{"formula": "Ni3Sb", "sg": "I4/mmm", "case": "(100) surface, 5.5 Å film", "xc": "DFT-r2SCAN", "workfunction [eV]": 4.61}
{"formula": "InGa3AsSb3(010) surface", "sg": "Cm", "case": "8.3 Å slab", "xc": "DFT-HSE06", "workfunction [eV]": 4.46}
{"formula": "Ag4In5(100) surface", "sg": "C2/m", "case": "15.0 Å slab", "xc": "v2-sregTM", "workfunction [eV]": 4.17}
{"formula": "V3Ru2Fe2(0001) surface", "sg": "R-3m", "case": "5.9 Å slab", "xc": "r2SCAN+rVV10", "remark": "doubtful", "workfunction [eV]": 4.08}
{"formula": "MoAs (molybdenum monoarsenide)", "sg": "P-6m2", "case": "(11-20) surface, 10.0 Å slab", "xc": "DFT-r2SCAN", "workfunction [eV]": 4.66}
{"formula": "Sr2Ni2Sn2N(010) surface", "sg": "C2/m", "case": "8.3 Å slab", "xc": "r2SCAN+rVV10", "workfunction [eV]": 3.79}
{"formula": "Y3AgAl3Ge2(10-10) surface", "sg": "P-62m", "case": "18.1 Å slab", "xc": "DFT-r2SCAN", "workfunction [eV]": 2.84}
{"formula": "Fe6Co(0001) surface", "sg": "R-3m", "case": "11.3 Å slab", "xc": "HISS", "remark": "doubtful: the cells may be in different spin or electronic states, so their differences needn't come from the stated change", "workfunction [eV]": 3.96}
{"formula": "YNi2Zn4(101) surface", "sg": "I4/mmm", "case": "11.7 Å slab", "xc": "DFT (LDA)", "workfunction [eV]": 4.09}
{"formula": "CuSn2(001) surface", "sg": "Pnma", "case": "5.9 Å slab", "xc": "r2SCAN+SOC", "workfunction [eV]": 4.41}
{"formula": "Cu6Al", "sg": "R-3m", "case": "(10-11) surface, 11.2 Å film", "xc": "DFT-PBEsol", "workfunction [eV]": 4.50}
{"formula": "FeCo2(10-10) surface", "sg": "P-3m1", "case": "10.2 Å slab", "xc": "DFT-r2SCAN", "workfunction [eV]": 4.21}
{"formula": "Zr6PdIn(100) surface", "sg": "I4/mmm", "case": "4.4 Å slab", "xc": "HSE12s", "workfunction [eV]": 3.94}
{"formula": "LaPtPdIn", "case": "slab cut parallel to the (10-10) plane, roughly 8 angstroms thick", "xc": "DFT-HSE06", "workfunction [eV]": 3.42}
{"formula": "IrGeSe", "case": "slab cut parallel to the (001) plane, film thickness ~14 Å, plane indexed on the ordered lattice, Te replacing the outermost Se atoms", "xc": "rev-vdW-DF2", "workfunction [eV]": 4.78}
{"formula": "Pt4Pd3(010) surface", "sg": "Immm", "case": "9.8 Å slab", "xc": "DFT-PBEsol", "workfunction [eV]": 5.57}
{"formula": "ScPtGaAl", "case": "slab cut parallel to the (110) plane, film thickness ~12 Å, plane indexed on the ordered lattice, Ti replacing the outermost Sc atoms", "xc": "DFT-HSE06", "workfunction [eV]": 3.88}
{"formula": "LaNiCuSi2", "case": "slab cut parallel to the (100) plane, film thickness ~8 Å, plane indexed on the ordered lattice, Ag replacing the outermost Cu atoms", "xc": "DFT-HSE06", "workfunction [eV]": 4.05}
{"formula": "CaIrSn3(100) surface", "sg": "I4mm", "case": "7.1 Å slab", "xc": "DFT-HSE06", "remark": "doubtful: the cells may differ in a second way, such as a distortion that only some of them made, so their differences needn't come from the stated change", "workfunction [eV]": 4.11}
{"formula": "Pd2AuBi4(10-11) surface", "sg": "R-3m", "case": "3.9 Å slab", "xc": "DFT (LDA)", "workfunction [eV]": 4.34}
{"formula": "AgCu3", "sg": "Imma", "case": "(001) surface, 22.1 Å film", "xc": "DFT-PBEsol", "workfunction [eV]": 4.49}
{"formula": "LaNiAgSi2(100) surface", "sg": "P4/nmm", "case": "4.2 Å slab", "xc": "DFT (LDA)", "workfunction [eV]": 3.28}
{"formula": "Hf2ZrSe4Te2", "sg": "Cm", "case": "nanosheet, N = 2 layers", "xc": "DFT (LDA)", "workfunction [eV]": 5.17}
{"formula": "Ag8In3(110) surface", "sg": "C2/m", "case": "11.2 Å slab", "xc": "DFT-r2SCAN", "workfunction [eV]": 4.04}